{"formula": "Ga2Y3Ge2", "sg": "C2/m, No. 12", "xc": "PBEsol", "bulk modulus B0 [GPa]": 81}
{"formula": "Ta5Sb4", "sg": "I4/m", "case": "(001) surface, 5.3 Å film", "xc": "HSE06", "remark": "doubtful: it includes the strain energy of another functional's geometry", "E_surf [J/m2]": 1.65}
{"formula": "BiGaNi2Hf2", "sg": "Fdd2, No. 43", "case": "Se on the Bi site, 1 in 4", "xc": "r2SCAN", "theoretical largest spacing between adjacent energy levels near the Fermi level [eV]": 0.515, "theoretical ε(lowest unoccupied) − ε(highest occupied) [eV]": 0.000}
{"formula": "RhPCl2", "sg": "P3m1, No. 156", "case": "2D form, 3 layers", "xc": "optB86b-vdW", "remark": "doubtful", "CBM depth below vacuum [eV]": 6.56}
{"formula": "cubic double perovskite BYNO", "case": "(110) face, 8.9 Å film", "xc": "r2SCAN", "E_surf [J/m2]": 1.43}
{"formula": "lithium cyanamide", "sg": "I4/mmm, No. 139", "xc": "PBE0@PBE", "theoretical smallest direct gap [eV]": 5.598}
{"formula": "Zn2CdTe3", "sg": "Imm2, No. 44", "case": "(010) face, 19.7 Å film", "xc": "r2SCAN+D4", "theoretical smallest direct gap [eV]": 1.787}
{"formula": "Al2GaBAs4", "sg": "Pmm2, No. 25", "case": "neutral As antisite on the Al site, 64-atom cell", "xc": "LDA", "total spin magnetic moment of the cell [μB]": 0.000, "maximum spin magnetic moment on a single atom [μB]": 0.000}
{"formula": "MgBi4O8", "sg": "P-1", "xc": "MACE-MPA-0 (machine-learned potential)", "E_form [eV per atom]": -1.47}
{"formula": "Sn2Ge3C", "sg": "Imm2, No. 44", "case": "(100) face, 7.8 Å film", "xc": "HSE06", "ionisation energy [eV]": 4.63}
{"formula": "Ca2SCl2", "sg": "P-3m1", "xc": "HSE06+D3", "theoretical band gap [eV]": 4.86}
{"formula": "AlCuIrRu", "sg": "P4mm, No. 99", "xc": "vdW-DF2", "mean density of states in a window of roughly ±0.4 eV centred on EF [states/eV per atom]": 0.769}
{"formula": "Sn7Ge6Si3", "sg": "P3m1", "case": "Sb substituting for Sn (site 5 of 7), 1 in 21", "xc": "r2SCAN", "mean density of states in a window of roughly ±0.4 eV centred on EF [states/eV per atom]": 0.179}
{"formula": "ZnSc3O", "sg": "P6_3/m, No. 176", "case": "C on the O site, 1 in 6", "xc": "HSE06", "remark": "doubtful", "substitutional energy [eV]": 4.17}
{"formula": "V2Ti5HfN4", "sg": "Pm, No. 6", "xc": "mBEEF", "remark": "doubtful: it includes the strain energy of another functional's geometry", "E_form [eV per atom]": -1.24}
{"formula": "Ru3Ta2", "sg": "I4/mmm, No. 139", "case": "(110) face, 6.7 Å film", "xc": "r2SCAN", "mean density of states in a window of roughly ±0.2 eV centred on EF [states/eV per atom]": 1.111}
{"formula": "MnIn2TeO8", "sg": "Cmmm, No. 65", "xc": "r2SCAN+rVV10", "maximum spin magnetic moment on a single atom [μB]": 2.628}
{"formula": "GaZnIrFe2RuTi2", "sg": "I2_12_12_1, No. 24", "xc": "MACE-MPA-0 (machine-learned potential)", "mean atomic volume [Å³/atom]": 13.6}
{"formula": "Al2In2PSb3", "sg": "Cm, No. 8", "case": "(010) face, 4.4 Å film", "xc": "HSEsol", "remark": "doubtful: it includes the strain energy of another functional's geometry", "E_surf [J/m2]": 0.51}
{"formula": "FeLa2LiO6", "sg": "R-3, No. 148", "case": "Ca on the La site, 1 in 8", "xc": "PBEsol", "remark": "not the ground state", "substitutional energy [eV]": 3.65}
{"formula": "MoSiC2", "sg": "R3m, No. 160", "case": "neutral C-site vacancy (next to 3 Mo and 1 Si), 32-atom cell, from the pure elements", "xc": "PBEsol", "energy of formation [eV]": 0.75}
{"formula": "Sc10As3Se3", "sg": "P-62m, No. 189", "xc": "r2SCAN", "length of lattice vector a [Å]": 7.993, "lattice parameter c [Å]": 5.571}
{"formula": "Sn3TiS8", "sg": "P3m1, No. 156", "case": "N on the S site (site 6 of 8), 1 in 24", "xc": "r2SCAN+D3(BJ)", "length of lattice vector a [Å]": 3.591, "lattice parameter c [Å]": 23.59, "mean dopant–neighbour distance over the 3 closest atoms [Å]": 2.183, "change in average atomic volume [%]": -1.076}
{"formula": "barium aluminate", "sg": "P6_322, No. 182", "case": "Cd on the Al site, 1 in 12", "xc": "GAM", "total spin magnetic moment of the cell [μB]": 1, "maximum spin magnetic moment on a single atom [μB]": 0.158}